First-principles data

When the reaction Al(N(CH3)2)2(CH3O)* → Al(N(CH3)2)2* + CH3O* on Al-terminated D023-ZrAl3(110) is calculated with rev-vdW-DF2, the length of the breaking Al-O bond in the transition state is 2.87 Å, the absolute value of the transition-state imaginary frequency, frozen slab is 141 cm^-1, the q_ads(TS), net Bader charge is -1.56 e and the ΔZPE‡ (forward) is -0.05 eV.